When the clean Au(100) surface after uptake of 11.9 F atoms/nm² (cell area 1.34 nm²) is calculated with r2SCAN+rVV10 (remark: a rebuilt layer, which a real surface needn't reach), the mean Bader charge of lifted surface Au bonded to 2 F from the added atoms, before modification is -0.04 e, the Bader charge after modification (mean), lifted surface Au bonded to 2 added F is 0.75 e, the bond length d_avg before modification (unbroken backbonds to Au neighbors, lifted surface Au coordinated to 2 added F) is 2.899 Å and the Au–Au distance following modification, averaged over the intact back bonds of a lifted surface Au carrying 2 added F is 2.782 Å.
We ran r2SCAN meta-GGA on a Si vacancy near the interface in a HfO2/SiO2/Si(110) stack (0.6 Å into the Si from interface 4, the lower (110) face of Si against SiO2, at a site bonded to 1 O + 3 Si) (remark: one site in one model; the defect moves or rebonds away from this site; includes a wider rearrangement of the stack; not converged with the cell's size; the same calculation in HSE06 missed its lab check) and found that its effective U for charge state +1 is -0.56 eV, its effective U for charge state 0 is 1.92 eV and its effective U for charge state -1 is -0.49 eV.
We ran TASK on r2SCAN geometries on Be-substituted InSb (F-43m, 1.56% Be occupancy on the In site, 2.3×10²⁰ cm⁻³) (neutral dopants in a periodic supercell, lattice constants fixed at the undoped r2SCAN+rVV10 values, without SOC) (remark: the same calculation in HSE06 missed its lab check) and found that its rigid-band blue shift of the absorption edge of the undoped host at the same hole density is 0.271 eV, its Drude effective mass for an equal density of holes in the rigid bands of the undoped host is 0.352 m0 and its unscreened ħω_p (undoped host, rigid bands, same hole concentration) is 0.939 eV.
When the band of the antisymmetric C-H stretch of CH2 bonded to two C (mixed with the antisymmetric C-H stretch of CH2 bonded to C and Si; antisymmetric C-H stretch of CH3 bonded to C; one mode per cell) at the reacting site after the step O-H* + O-Si(nPr)Cl2* → (O)2Si(nPr)Cl* + HCl (earlier: Si(nPr)Cl3 binds at O-H and loses Cl as HCl) on amorphous SiO2 surface with 4.1 OH groups per nm² (simulation cell of 1.5 nm²) is calculated with DFT (PBEsol) (remark: not checked against measurements; one small patch, and a learned potential made the glass; the product may have lower forms; rough, from few k-points), the sum of the two in-plane components of the infrared intensity per cell is 0.6 km/mol.
When inward diffusion of N at the W(100) surface (1.2 N atoms/nm², from its most stable site up to 2.15 Å deep to that 2.15 to 4.3 Å deep) is calculated with r2SCAN+rVV10 on rescaled rev-vdW-DF2 geometries (remark: the same calculation in rev-vdW-DF2 missed its lab check), the effective barrier for the overall process, ZPE not included is 1.50 eV.
We ran ωB97M-V/SMD//B3LYP-D4 with no outer waters on the aqueous equilibrium [Mn(SO4)(H2O)5] + SO4²⁻ ⇌ [Mn(SO4)2(H2O)4]²⁻ + H2O (ligand, in any protonation state: sulfate) (remark: this method missed its lab check; the method's mean absolute error on like measurements is 9.3 log units) and found that its log10 of the association constant at 25 °C is 6.9 and its standard free energy of reaction (ΔG°_r, 25 °C) is -39.2 kJ mol⁻¹.
We ran r2SCAN meta-GGA on Pt at an interstitial site in orthorhombic perovskite lead zirconate [Pbam, orthorhombic] and found that its nearest-neighbour Pt–O distance, charge state +4 is 2.05 Å, its nearest-neighbour Pt–O distance, charge state +3 is 2.04 Å, its nearest-neighbour Pt–O distance, charge state +2 is 2.04 Å, its nearest-neighbour Pt–O distance, charge state 0 is 2.05 Å, its nearest-neighbour Pt–O distance, charge state -2 is 2.44 Å and its nearest-neighbour Pt–Pb distance, charge state -4 is 2.59 Å.
When a Cl atom (in ClH2Si; bonded to Si; accepting an H bond from N) of the adsorbed product of the step N-H* + SiH2Cl2 → N-SiH2Cl* + HCl on Si(100)-(2×1), with one NH2 and one H on each dimer, and every NH2 on the same side of the row (coverage 0.85 per nm²) is calculated with r2SCAN on r2SCAN+rVV10 geometries (remark: the product may have lower forms), the atoms-in-molecules (AIM) charge on Cl in the ground state is -0.78 e, the final-state Bader charge of Cl, including the core-hole charge is 0.01 e and the screening electrons gained by the adsorbate with the core hole (Bader count, which overstates charge transfer) is 0.18.